According to transition-state theory on optB88-vdW//r²SCAN+rVV10, the reaction Cl* + aniline → NHPh* + HCl on surface-chlorinated (-111)-oriented monoclinic HfO2 carrying 2.3 terminally bound and 6.9 bridge-bonded Cl per nm² (1.31 nm² supercell, gas pressure 10 Pa) (remark: r2SCAN+rVV10 missed its lab check on sticking probabilities; a lower path may exist; includes the strain of a crowded layer; the saddle may be that of another motion) has a base-10 logarithm of the per-site net rate in s⁻¹ at 150 °C, assuming no competing reactions of -11.8, a base-10 logarithm of the per-site net rate in s⁻¹ at 250 °C, assuming no competing reactions of -9.9, a base-10 logarithm of the per-site net rate in s⁻¹ at 350 °C, assuming no competing reactions of -8.5 and a base-10 logarithm of the per-site net rate in s⁻¹ at 450 °C, assuming no competing reactions of -7.6. According to transition-state theory on rev-vdW-DF2//r²SCAN+rVV10, the reaction RuCp2 → C10H9Ru* + H* (by C-H scission, on the surface's metal atoms; RuCp2 = bis(cyclopentadienyl)ruthenium) on W(110), with half a layer of O in threefold hollows (2×1) (1.13 nm² cell, gas at 10 Pa) (remark: this method missed its lab check on sticking probabilities) has an activation energy for reaction out of the adsorbed state from the Arrhenius equation at 250 °C of 0.54 eV, a decadic logarithm of the rate coefficient in s⁻¹ for reaction out of the adsorbed state at 250 °C of 7.0, a base-10 logarithm of the reverse rate coefficient in s⁻¹ at 250 °C of 4.7 and a log10 γ (γ = reaction probability per collision) at 250 °C of -4.2. At the transition-state theory on r²SCAN+rVV10 level, the reaction [C3H4F3S]* + Ru(tmm)(CO)3 → [C3H4F3S]Ru(tmm)(CO)2* + CO (Ru(tmm)(CO)3 = tricarbonyl(trimethylenemethane)ruthenium) at a full inhibitor layer of CF3C2H4SH (bound by CF3C2H4SH → C3H4SF3* + ½ H2; 5.6 per nm²), less one molecule per cell, on bare TiN(100) (1.78 nm² cell, gas at 10 Pa) (remark: not checked against measurements; from a constrained structure, not a true saddle; its electronic state is in doubt; the final products' energy is unknown; with estimated vibrations) shows a base-10 logarithm of the per-site net rate in s⁻¹ at 150 °C, assuming no competing reactions of -49.9, a base-10 logarithm of the per-site net rate in s⁻¹ at 250 °C, assuming no competing reactions of -40.8 and a base-10 logarithm of the per-site net rate in s⁻¹ at 350 °C, assuming no competing reactions of -34.6. At the transition-state theory on optB88-vdW//r²SCAN+rVV10 level, bis(diethylamino)silane adsorbed on a full inhibitor layer of aniline (bound by aniline → C6H6N* + ½ H2; 5.4 per nm²) on bare Cu(111) (1.48 nm² cell, gas at 10 Pa) (remark: not checked against measurements; with estimated vibrations) shows a log10(equilibrium coverage) of the molecularly adsorbed species at 250 °C, as a fraction of sites and with reactions neglected of -8.4. According to transition-state theory on r²SCAN+rVV10, the reaction O-H* + Ir(MeCp)(chd) → O-Ir(chd)* + MeCpH (Ir(MeCp)(chd) = (1,3-cyclohexadiene)(methylcyclopentadienyl)iridium) at a full inhibitor layer of (dimethylamino)trimethylsilane (bound by SiMe3(NMe2) + H* → SiC3H9* + C2H7N; 2.8 per nm²) on OH-terminated amorphous SiO2 (4.1 OH nm⁻²) (1.45 nm² supercell, gas pressure 10 Pa) (remark: not checked against measurements; from a constrained structure, not a true saddle; one patch of a glass that a learned potential made; the slab has a lower form; with estimated vibrations) has an activation energy for reaction out of the adsorbed state from the Arrhenius equation at 250 °C of 3.79 eV, a log10 of the frequency factor for reaction of the adsorbed molecule in s⁻¹ at 250 °C of 13.5, a decadic logarithm of the rate coefficient in s⁻¹ for reaction out of the adsorbed state at 250 °C of -23.0 and a log10 γ (γ = reaction probability per collision) at 250 °C of -36.4. According to transition-state theory on r²SCAN+rVV10, the reaction Hf(OiPr)4 → C12H27HfO4* + H* (by C-H scission; Hf(OiPr)4 = tetraisopropoxohafnium) at a full inhibitor layer of (dimethylamino)trimethylsilane (bound by SiMe3(NMe2) → SiC5H14N* + ½ H2; 1.9 per nm²) on bare Ru(0001) slab (1.57 nm² supercell, gas pressure 10 Pa) (remark: not checked against measurements; an unconfirmed saddle; the inhibitors move aside, over an unknown barrier; with estimated vibrations) has an activation energy for reaction out of the adsorbed state from the Arrhenius equation at 250 °C of 0.60 eV and a decadic logarithm of the rate coefficient in s⁻¹ for reaction out of the adsorbed state at 250 °C of 5.6.